{"formula": "Al3InN4", "sg": "Cm", "case": "+0.75% uniaxial strain along [010]", "xc": "PBEsol", "electron effective mass [m_e]": 0.24}
{"formula": "ordered Ga0.5Al0.5P", "sg": "R3m, No. 160", "xc": "PBE", "electron effective mass [m_e]": 0.26}
{"formula": "BaSrTiZrO6", "sg": "F-43m, No. 216", "xc": "r2SCAN", "electron effective mass [m_e]": 0.63}
{"formula": "ZrO2", "sg": "Pca21, No. 29", "case": "+2% biaxial strain in the (100) plane, other dimensions held", "xc": "PBEsol", "remark": "doubtful", "electron effective mass [m_e]": 1.67}
{"formula": "Na2HCl", "sg": "R-3m, No. 166", "xc": "r2SCAN", "electron effective mass [m_e]": 0.54}
{"formula": "TiSiC2", "sg": "Cm, No. 8", "case": "at 3 GPa", "xc": "PBE", "remark": "doubtful", "electron effective mass [m_e]": 1.63}
{"formula": "YSc2Ga3N6", "sg": "C2, No. 5", "case": "+0.5% biaxial strain in the (010) plane", "xc": "PBEsol", "electron effective mass [m_e]": 0.46}
{"formula": "LaYAlScO6", "sg": "R3, No. 146", "xc": "PW91", "electron effective mass [m_e]": 0.65}
{"formula": "HgPNI2", "sg": "Amm2, No. 38", "case": "at 1 GPa", "xc": "LDA", "remark": "doubtful: the k-points may have missed a band edge, or a crossing of bands", "electron effective mass [m_e]": 0.74}
{"formula": "BiSb5Te9", "case": "sheet", "xc": "LAK", "electron effective mass [m_e]": 0.11}
{"formula": "cubic Cs3Sb", "case": "-1.2% uniaxial strain along [110]", "xc": "PBEsol", "electron effective mass [m_e]": 0.17}
{"formula": "Ga2GeSiO7", "sg": "Cm", "xc": "WC", "electron effective mass [m_e]": 0.31}